Computed values

r²SCAN ΔSCF on r²SCAN+rVV10 geometries gives a Cl atom (bonded to Hf of the surface) of reacted HCl (split into Cl (on Hf) and H (on O)) on clean a-HfO2 slab (coverage = 0.84/nm2) (remark: its lab check passed, but had no case like this; one small patch, and a learned potential made the glass; other products may be lower) a core-level Cl 2p3/2 binding energy (from the vacuum level of the adsorbate-free surface, calibrated to one measured line) of 203.60 eV.

r²SCAN ΔSCF on r²SCAN+rVV10 geometries gives a Cl atom (in Cl2MoO; bonded to Mo, and to Cu of the surface; one of 2 alike) of the adsorbed product of the step MoO2Cl2 → MoOCl2* + O* on Cu(111) (clean surface) (coverage = 1.14/nm2) (remark: its lab check passed, but had no case like this; not fully relaxed in its magnetic state; the product may have lower forms) a core-level Cl 2p3/2 binding energy (from the Fermi level, calibrated to one measured line) of 198.77 eV.